TASK predicts that C replacing Si near the SiO2/4H-SiC interfaces on both polar faces (model 3) (SiO2/4H-SiC interface #1 (Si-face, (0001)), 5.1 Å on the amorphous SiO2 side, bonded to 4 O) (remark: one site in one model; includes a wider rearrangement of the stack; its depth differs with its charge; the same calculation in HSE06 missed its lab check) has a U_eff (q = -1) of -0.22 eV.
HSE06 hybrid DFT predicts that an interface-adjacent H interstitial in the Al2SiO5/GaN(0001) heterostructure (2.3 Å into amorphous Al2SiO5 from interface 2, N face (000-1) of GaN against Al2SiO5, bonded to 2 O at charge +1 and to 1 Al at charge -1) (remark: one site in one model; the H stays a proton, with its electrons on the stack's own atoms; this method missed its lab check) has a U_eff (q = 0) of -3.15 eV.